Calculated properties

We ran HSE on a randomly substituted solid solution of In3.833Sc2.167WO12 (space group R-3) and found that its calculated E_g is 4.35 eV.
When a random alloy of La1.25Gd0.75O3 (space group Ia-3) is calculated with HSE, the calculated E_g is 5.01 eV.
We ran r²SCAN on O16Sn7Ti (space group Immm) and found that its calculated E_g is 2.33 eV.
When BiClPo (space group P3m1) is calculated with r2SCAN+rVV10, the calculated E_g is 1.08 eV.